Formula, Symmetry, System, Theory, G0W0 electron density-of-states effective mass [m_0]
PbZrO3, Amm2, "start: r²SCAN, carriers: electrons", "G0W0 from r2SCAN, with spin-orbit coupling where it matters, at 300 K", 0.66